HfTiO4 (space group Pmc21, No. 26), neutral Cu interstitial, 24-atom cell / DFT-r2SCAN / maximum displacement of a host atom from its unrelaxed position: 0.351 Å
Pd2GaSb (space group Pmn21, No. 31), (100)-oriented surface, 7.4 Å film / DFT-r2SCAN / WF: 4.64 eV
δ′-Ti2N (space group I41/amd), (001) surface, 4.4 Å film / BLYP / N(E) within ~0.2 eV of EF: 0.613 states/eV per atom
MnCrAl2O4Cl4 (space group Fmm2, No. 42) / r²SCAN+rVV10 / cell volume per atom: 15.3 Å^3/atom
PdAuSn8 (space group C222), (010) surface, 11.7 Å film / MACE-MPA-0 (machine-learned potential) / surface formation energy: 0.35 J/m2
ZrNb3C4 (space group R-3m) / DFT-PBEsol / a: 3.182 Å / lattice parameter c: 31.20 Å
MnPtAs (space group F-43m, No. 216), (110)-oriented surface, 10.5 Å film / DFT-PBEsol / magnetization M: 1.34 μB/atom
MgCdZn2Te4 (space group Pmm2) / DFT-r2SCAN / cell volume per atom: 31.4 Å^3/atom
Fe2SeTe (space group Pmmn, No. 59) / DFT-PBEsol / a: 3.886 Å / unit cell dimension b: 4.941 Å / lattice parameter c: 6.685 Å / D_calc: 8.234 g/cm3 / mean nearest-neighbour distance: 2.485 Å / min. internuclear distance: 2.442 Å
RuIr2Si6 (space group P-3m1, No. 164) / DFT-PBEsol / N(E) within ~0.4 eV of EF: 0.456 states/eV per atom
SnSSe (space group C2/m), sheet, 1 layer / DFT (LDA) / electron affinity: 5.49 eV
Si5GeSn4 (space group R3m, No. 160), P substituting for Si (site 4 of 5), 6.67% P / DFT-PBE (remark: doubtful) / N(E) within ~0.4 eV of EF: 0.145 states/eV per atom
Ga2AsN (space group Cm, No. 8), (010)-oriented surface, 5.3 Å film / HSE06@PBE / calculated lowest direct band-gap energy E_dir: 2.298 eV
Ti2Si3C5 (space group P3m1, No. 156), neutral vacant Si site (site 1 of 3), 30-atom cell / DFT-PBE (remark: doubtful: the moment doesn't fit the electron count, so bands are partly filled on this k-mesh) / total magnetic moment per cell: 0.880 μ_B / maximum spin magnetic moment on a single atom: 0.174 μ_B
HfVN2 (space group P-6m2, No. 187) / DFT-PBEsol / N(E) within ~0.2 eV of EF: 0.602 states/eV per atom / Fermi-surface average of vF: 3.892 10⁵ m/s
Cu2InScO4 (space group P-3m1), (11-20) surface, 8.1 Å film / DFT-PBEsol / surface formation energy: 1.02 J/m2
β-Si3N4 / HSE06@PBE / calculated bandgap: 5.68 eV [expt.: Si3N4 (amorphous): band gap 5.0 eV (298 K)]
α-cristobalite SiO2 (space group P41212, No. 92), (001)-oriented surface, 5.3 Å film / PBE+D3 / electron affinity: 3.89 eV [expt.: SiO2 (amorphous): electron affinity 0.9 eV (298 K)]
Au2O3 (space group Fdd2, No. 43), (010)-oriented surface, 9.6 Å film / DFT-PBEsol / electron affinity: 6.34 eV
AuCuO4F2 (space group C2, No. 5) / PBE+D3(BJ) / a: 7.463 Å / unit cell dimension b: 6.634 Å / lattice parameter c: 4.305 Å / D_calc: 5.652 g/cm3 / mean nearest-neighbour distance: 1.630 Å / angle between the a and c axes of the conventional cell: 92.10 deg
Na8Ti3SnO12 (space group C2, No. 5) / MACE-MPA-0 (machine-learned potential) (remark: doubtful: the cell and its end members may not have kept one structure) / ΔH_mix relative to Na2TiO3 (C2/c) and Na2SnO3 (C2/c): 11.19 meV/atom
TaN, slab model of the (11-20) surface, about 7 Å thick, with V for the outermost Ta / DFT-PBEsol / WF: 4.09 eV
Y2LuScO6 (space group R3, No. 146) / DFT-r2SCAN / formation energy: -3.80 eV atom⁻¹
LiIrGa2 (space group Fm-3m), (110) surface, 4.3 Å film / DFT-PBEsol / N(E) within ~0.2 eV of EF: 0.399 states/eV per atom
Zn6STe5 (space group P1) / DFT-r2SCAN / cell volume per atom: 26.9 Å^3/atom
AgAuNi4Sn4 (space group Pm) / MACE-MPA-0 (machine-learned potential) / B0: 106 GPa
Ga2Al3PSb4 (space group R3m, No. 160), (11-20)-oriented surface, 6.4 Å film / PET-OMat-S (machine-learned potential) / surface formation energy: 0.51 J/m2
Cd3In2SnO8 (space group P1), Hg substituting for In (7-fold site), 1 in 4 / PBEsol+D3 / total magnetic moment per cell: 0.982 μ_B / maximum spin magnetic moment on a single atom: 0.168 μ_B
Ca2Mg4As3N (space group Cm, No. 8) / DFT-PBE / effective mass of electrons: 0.16 m0
Ti2Ni2GeSi (space group Pmn21, No. 31) / SevenNet-l3i5 (machine-learned potential) / cell volume per atom: 13.6 Å^3/atom
HfP (space group Fm-3m, No. 225), (001)-oriented surface, 15.7 Å film / DFT-r2SCAN / WF: 3.68 eV
Ga3AlO6 (space group Cm, No. 8), neutral vacant O site (site 1 of 6), 30-atom cell / DFT-PBEsol / average displacement of first-nearest-neighbor atoms away from the defect site: -0.119 Å / maximum displacement of a host atom from its unrelaxed position: 0.251 Å